LiCo₂O₄ [Imma] by PBE+U (remark: not the ground state) -> calculated band gap Eg 0.00 eV
Fe₂PtNi [Cmmm], -2% [001] uniaxial strain by DFT-PBE -> calculated band gap Eg 0.00 eV
MoSTe [R3m] by HSEsol -> calculated band gap Eg 0.74 eV
β-Y₂Si₂O₇ [C2/m] by GW (G₀W₀@PBE) -> calculated band gap Eg 6.87 eV
In₂SeS, two-dimensional crystal by HSE06@PBE -> calculated band gap Eg 2.55 eV
Ba₂LaTaO₆ [C2/m] by DFT-PBEsol -> calculated band gap Eg 3.63 eV
KCr3O8 [C2/m], spins ferromagnetic by PBE0 -> calculated band gap Eg 3.28 eV
CaHf₂O₅ [Cmcm], (001) in-plane biaxial strain of -0.75% by r2SCAN+rVV10 -> calculated band gap Eg 5.30 eV